the gas-phase dissociative ionization e⁻ + TeO2F2 → TeO2F + F⁺ + 2 e⁻
functional: r2SCAN-D4//ωB97X-D3(BJ)
remark: not checked against measurements
thermochemical threshold energy at 0 K: 20.92 eV